Calculated properties

Compound & System & Theory & Remark & Result \\
\hline
Si-substituted Pca2₁ ZrO$_{2}$, 3.12% of cation sites & zero stress, single Zr$_{31}$SiO$_{64}$ SQS, homogeneous polarization switching via Pbcm, O ions crossing the cation planes & r2SCAN+rVV10 & not checked against measurements & activation barrier for ferroelectric switching 142.6 meV per formula unit; energy difference between the reversed and initial states at fixed dopant positions 0.1 meV per formula unit; c-axis spontaneous polarization, half the polarization change on switching 72.6 μC/cm² \\
Ce-substituted Pca2₁ ZrO$_{2}$, 6.25% of cation sites & (111) film, biaxial strain ε = -1%, one Zr$_{30}$Ce$_{2}$O$_{64}$ quasirandom cell, lowest-lying unconstrained +P to −P path found, 32 f.u. & r2SCAN meta-GGA & not checked against measurements & activation barrier for ferroelectric switching 26.4 meV per formula unit \\
polar orthorhombic (Pca21) ZrO2 with Si on 3.12% of the cation sites and uncompensated vacancies on 1.56% of the O sites & stress-free, one quasi-random Zr31SiO63 cell, uniform polarization reversal through the tetragonal structure & DFT-LDA & not checked against measurements & activation barrier for ferroelectric switching 29.8 meV per formula unit; energy difference between the reversed and initial states at fixed dopant positions 14.6 meV per formula unit; c-axis spontaneous polarization, half the polarization change on switching 53.0 μC/cm² \\
Be-doped wurtzite ZnO with Be on 8.33% of cation sites & zero stress, one Zn$_{44}$Be$_{4}$O$_{48}$ SQS supercell, best unconstrained minimum-energy path found for switching 48 f.u. & r2SCAN+rVV10 & not checked against measurements & activation barrier for ferroelectric switching 62.6 meV per formula unit \\
V-substituted orthorhombic Pca2_1 ZrO$_{2}$ (V on 12.5% of cation sites) compensated by vacancies on 3.12% of cation sites & all stresses relaxed to zero, one SQS model Zr$_{27}$V$_{4}$O$_{64}$, homogeneous (not domain-wall) switching with polar and spacer layers swapped & DFT-LDA & not checked against measurements & activation barrier for ferroelectric switching 50.2 meV per formula unit; energy difference between the reversed and initial states at fixed dopant positions 17.4 meV per formula unit; c-axis spontaneous polarization, half the polarization change on switching 46.5 μC/cm² \\
La-doped wurtzite GaN with La on 8.33% of cation sites & (0001)-oriented film at +1% epitaxial strain, biaxial, one Ga$_{44}$La$_{4}$N$_{48}$ special quasirandom structure, uniform switching through the hexagonal layered (h-BN-type) phase & DFT (PBEsol) & not checked against measurements & activation barrier for ferroelectric switching 444.2 meV per formula unit; energy difference between the reversed and initial states at fixed dopant positions 1.2 meV per formula unit; c-axis spontaneous polarization, half the polarization change on switching 122.0 μC/cm² \\
polar orthorhombic (Pca21) ZrO2 with Sr on 3.12% of the cation sites and compensating vacancies on 1.56% of the O sites & (001) film at -3% biaxial strain, one quasi-random Zr31SrO63 cell, uniform polarization reversal through the tetragonal structure & r2SCAN meta-GGA & not checked against measurements & activation barrier for ferroelectric switching 42.5 meV per formula unit; energy difference between the reversed and initial states at fixed dopant positions 33.6 meV per formula unit; c-axis spontaneous polarization, half the polarization change on switching 54.6 μC/cm² \\
polar orthorhombic HfO$_{2}$ containing Ce on 6.25% of the cation sites in a planar arrangement, adjacent cation planes normal to the b axis being filled in turn & Hf$_{30}$Ce$_{2}$O$_{64}$ cell at zero stress, most favorable ferroelectric switching path found without constraints in 32 formula units & r2SCAN meta-GGA & not checked against measurements & activation barrier for ferroelectric switching 65.0 meV per formula unit \\
Mg-doped wurtzite ZnO with Mg on 4.17% of cation sites & zero stress, one Zn$_{46}$Mg$_{2}$O$_{48}$ SQS supercell, best unconstrained minimum-energy path found for switching 48 f.u. & HSE06 on r2SCAN+rVV10 geometries & not checked against measurements & activation barrier for ferroelectric switching 52.4 meV per formula unit \\
Lu-doped wurtzite AlN with Lu on 8.33% of cation sites & (0001) film, biaxial strain ε = -3%, one Al$_{44}$Lu$_{4}$N$_{48}$ quasirandom cell, lowest-lying unconstrained +P to −P path found, 48 f.u. & HSE06 on r2SCAN+rVV10 geometries & not checked against measurements & activation barrier for ferroelectric switching 77.2 meV per formula unit \\
polar orthorhombic Hf$_{0.5}$Zr$_{0.5}$O$_{2}$ whose cation sites are 6.25% Al and 6.25% Ga, with 3.12% of the O sites vacant to compensate & zero stress, one Hf$_{14}$Zr$_{14}$Al$_{2}$Ga$_{2}$O$_{62}$ SQS supercell, best unconstrained minimum-energy path found for switching 32 f.u. & r2SCAN+rVV10 & not checked against measurements; the polar phase is strongly distorted & activation barrier for ferroelectric switching 74.1 meV per formula unit \\
Y-doped wurtzite Al$_{0.67}$Sc$_{0.33}$N with Y on 8.33% of cation sites & (0001)-oriented film at +2% epitaxial strain, biaxial, one Al$_{28}$Sc$_{16}$Y$_{4}$N$_{48}$ special quasirandom structure, uniform switching through the hexagonal layered (h-BN-type) phase & r2SCAN+rVV10 & not checked against measurements & activation barrier for ferroelectric switching 117.7 meV per formula unit; energy difference between the reversed and initial states at fixed dopant positions 3.1 meV per formula unit \\